Calculated properties

Compound & Space group & Theory & Calculated smallest direct gap [eV] \\
\hline
CsKTe & F4̄3m & DD-RSH-CAM & 3.852 \\